formula	case	functional	remark	result
the aqueous cleavage of the Si-N bond of Si(NH2)3-NHSiH3 (a cluster model of silicon nitride) by water (helped by H2SO4)	3 further explicit waters, etchant at 1 mol/L, its parts already together, associative path	ωB97M-V/C-PCM//B3LYP-D4	this method missed its lab check; the change with temperature is unreliable; probably overstates the barrier, as another protonated group would leave first; another path, with a much lower barrier, may be taken instead; ωB97M-V's Si-N barriers are far below those from measured etch rates	log10(k_Eyring/s⁻¹) per bond at 80 °C with 1 mol/L pre-associated etchant 7.4; log10(k_Eyring/s⁻¹) per bond at 160 °C with 1 mol/L pre-associated etchant 8.4
silicon nitride wet-etch step in which aqueous F⁻ with NH4⁺ breaks the Si-N bond of the model cluster Si(NHSiH3)3-NH2	3 extra explicit H2O, [preassociated etchant] = 1 M, associative mechanism	r2SCAN-D4/SMD//B3LYP-D4	this method missed its lab check; the change with temperature is unreliable; ωB97M-V's Si-N barriers are far below those from measured etch rates	log10(k_Eyring/s⁻¹) per bond at 80 °C with 1 mol/L pre-associated etchant 4.6
Si–O bond scission in aqueous Si(OSiH3)3-OSiH3, a molecular model of SiO2, by H2O with the aid of H3PO4	explicit solvation by 3 extra waters, 1 molar etchant, direct channel, not via an adduct	LC-ωPBE-D3(BJ)/SMD//B3LYP-D4	this method missed its lab check; the change with temperature is unreliable	log10 of the Eyring rate constant per bond (s⁻¹) at 80 °C and 1 M etchant -2.1; log10 of the Eyring rate constant per bond (s⁻¹) at 160 °C and 1 M etchant -1.6
aqueous Si(OH)F2-OSi(OH)3 + HF + H3O⁺ reaction (Si–O cleavage, SiO2 cluster model)	3 extra explicit H2O, [preassociated etchant] = 1 M, associative mechanism	PBE0-D3(BJ)/SMD//B3LYP-D4	this method missed its lab check; the change with temperature is unreliable	log10(k_Eyring/s⁻¹) per bond at 80 °C with 1 mol/L pre-associated etchant 4.7
aqueous Si–N bond cleavage by HF2⁻ at a SiH-NH corner site of the Si4(NH)6 cage model of silicon nitride (other corners H-terminated)	microsolvated by 3 extra waters, 1 mol/L etchant, associative route	r2SCAN-D4/SMD//B3LYP-D4	this method missed its lab check; the change with temperature is unreliable; ωB97M-V's Si-N barriers are far below those from measured etch rates	log10 of the Eyring rate constant per bond (s⁻¹) at 80 °C and 1 M etchant 7.0
Sc-O bond-breaking step in wet etching of Sc2O3 (modeled by the ScF2(H2O)-OSc(OH)2(H2O) cluster) by liquid water	hydrolyzed in pure water, 3 more waters included explicitly	ωB97M-V/C-PCM//B3LYP-D4	this method missed its lab check; the change with temperature is unreliable; the metal has fewer neighbors than in many solids, so may react far more easily than its film; the metal may hold too few waters; ωB97M-V's barriers on metals are below measured ones; forms with a further bridge, which can be much lower, were left out	lg(k/s⁻¹) per bond from Eyring theory in pure H2O at 80 °C 3.8; lg(k/s⁻¹) per bond from Eyring theory in pure H2O at 160 °C 5.3
Ge-Ge bond-breaking step in germanium etching by aqueous F⁻ (cluster model Ge(GeH3)2(OH)-GeH3)	explicit solvation by 3 extra waters, 1 molar etchant, direct channel, not via an adduct	PBE0-D3(BJ)/SMD//B3LYP-D4	this method missed its lab check; the change with temperature is unreliable; ωB97M-V's barriers for Ge and SiGe are far above those from measured etch rates	log10 of the Eyring rate constant per bond (s⁻¹) at 80 °C and 1 M etchant -7.8
the aqueous cleavage of the Si-Si bond of Si(OH)3-SiH3 (a cluster model of silicon) by water (helped by NH3)	3 further explicit waters, etchant at 1 mol/L, associative path	r2SCAN-D4/SMD//B3LYP-D4	this method missed its lab check; the change with temperature is unreliable	log10 of the Eyring rate constant per bond (s⁻¹) at 80 °C and 1 M etchant 3.4
H3O⁺-assisted cleavage of the Ge–N bond in Ge(OH)3-NHGe(OH)3 (a model cluster for the oxidized germanium nitride surface) by HF in water	3 extra explicit H2O, [preassociated etchant] = 1 M, associative mechanism	LC-ωPBE-D3(BJ)/SMD//B3LYP-D4	this method missed its lab check; the change with temperature is unreliable	log10(k_Eyring/s⁻¹) per bond at 80 °C with 1 mol/L pre-associated etchant 7.4
the aqueous cleavage of the Si-F bond of Si(OH)3-F by water (helped by H3PO4)	3 further explicit waters, etchant at 1 mol/L, associative path	r2SCAN-D4/SMD//B3LYP-D4	this method missed its lab check; the change with temperature is unreliable	log10 of the Eyring rate constant per bond (s⁻¹) at 80 °C and 1 M etchant 1.4; log10 of the Eyring rate constant per bond (s⁻¹) at 160 °C and 1 M etchant 1.5
H3O⁺-assisted Si–N scission of Si(NHSiH3)(OSiH3)(OH)-NHSiH3 (SiON cluster model) by HF in water	3 extra explicit H2O, [preassociated etchant] = 1 M, associative mechanism	LC-ωPBE-D3(BJ)/SMD//B3LYP-D4	this method missed its lab check; the change with temperature is unreliable; ωB97M-V's Si-N barriers are far below those from measured etch rates	log10(k_Eyring/s⁻¹) per bond at 80 °C with 1 mol/L pre-associated etchant 6.4
aqueous Ge(SiH3)(OH)2-SiH3 + OH⁻ reaction (Ge–Si cleavage, SiGe cluster model)	microsolvated by 3 extra waters, 1 mol/L etchant, associative route	DLPNO-CCSD(T)/CBS//B3LYP-D4 plus ωB97M-V/SMD solvation	this method missed its lab check; the change with temperature is unreliable; ωB97M-V's barriers for Ge and SiGe are far above those from measured etch rates	log10 of the Eyring rate constant per bond (s⁻¹) at 80 °C and 1 M etchant -0.8
the aqueous cleavage of the Si-Si bond of Si(BH3⁻)(SiH3)(OH)-SiH3 (a cluster model of silicon with boron) by water	3 further explicit waters, in pure water, direct path with no adduct	DLPNO-CCSD(T)/CBS//B3LYP-D4 plus ωB97M-V/SMD solvation	this method missed its lab check; the change with temperature is unreliable	lg(k/s⁻¹) per bond from Eyring theory in pure H2O at 80 °C -6.9; lg(k/s⁻¹) per bond from Eyring theory in pure H2O at 160 °C -4.7
the aqueous cleavage of the Si-O bond of Si(OH)2-O in the ring Si(OH)2O(Si(OH)2O)2 (a cluster model of strained SiO2) by H3PO4	3 further explicit waters, etchant at 1 mol/L, associative path	PBE0-D3(BJ)/SMD//B3LYP-D4	this method missed its lab check; the change with temperature is unreliable	log10 of the Eyring rate constant per bond (s⁻¹) at 80 °C and 1 M etchant 0.8; log10 of the Eyring rate constant per bond (s⁻¹) at 160 °C and 1 M etchant 0.6
H2O2-mediated oxidation of the silicon model compound Si(SiH3)(OH)2–H at the Si–H bond in aqueous solution	stepwise oxidation mechanism, 3 additional explicit waters, etchant concentration 1 mol/L	r2SCAN-D4/SMD//B3LYP-D4	this method missed its lab check; the change with temperature is unreliable	log10 of the Eyring rate constant per bond (s⁻¹) at 80 °C and 1 M etchant 2.1
ethylenediamine-mediated hydrolysis of the Si–O linkage in the SiO2 model compound Si(OSiH3)(OH)2-OSiH3 under aqueous conditions	microsolvated by 3 extra waters, 1 mol/L etchant, associative route	LC-ωPBE-D3(BJ)/SMD//B3LYP-D4	this method missed its lab check; the change with temperature is unreliable	log10 of the Eyring rate constant per bond (s⁻¹) at 80 °C and 1 M etchant 3.2